With B3LYP-D4/C-PCM, we obtain for the aqueous cleavage of the Si-N bond of Si(NH2)3-NH2 (a cluster model of silicon nitride) by H2PO4⁻ (3 further explicit waters, etchant at 1 mol/L, associative path) (remark: this method missed its lab check; ωB97M-V's Si-N barriers are far below those from measured etch rates) a Gibbs free energy increase at 25 °C between the two points that define the ωB97M-V barrier of 33.2 kJ mol⁻¹.

With DFT-HSE06, we obtain for substitutional F at the O site in low-density amorphous InGaZnO4 (ρ = 4.75 g/cm³) (on the oxygen site formerly bound to gallium at 1.88 Å, indium at 2.10 and 2.22 Å and zinc at 2.47 Å, Fermi energy at the conduction band edge, with respect to ½F2 and ½O2) (remark: a learned potential made the glass; not checked against measurements; one site in one model; may include the glass's own relaxation) an E_form, charge state +1 of -0.53 eV and an E_form, charge state -1 of 0.17 eV.

With optB88-vdW//rev-vdW-DF2, we obtain for Ti(HI)NI2 adsorbed on the N/Ti-terminated TiN(100) surface (remark: the same calculation in rev-vdW-DF2 missed its lab check; a bond is so stretched that an adsorbate may be little more than its pieces) an energy of formation from Ti(s), HI(g), NH3(g) and H2(g) of -5.53 eV.

Calculations on polar orthorhombic (Pca21) HfO2 with N on 3.12% of the anion sites and compensating vacancies on 1.56% of the O sites (stress-free, Hf32O61N2 cell, uniform polarization reversal with oxygen crossing the cation planes, through Pbcm) with DFT-PBEsol (remark: the same calculation in r2SCAN+rVV10 missed its lab check; real films switch at far lower fields) yield a homogeneous-switching coercive field from the path's steepest slope, forward of 20.7 MV/cm and an intrinsic coercive field from the maximum slope of the switching path, backward of 20.2 MV/cm.